1. alpha-alumina, Ge–H defect pair (Ge$_\text{Al}$–H$_\text{i}$), charge -2, atom: Al with 1 H at 1.72 Å and 6 O at 1.90 to 2.05 Å, 1.7 Å from the defect: DFT (r2SCAN) Al Bader charge q (ground state) 2.52 e, defect-induced change in the Bader charge on aluminum 0.00 e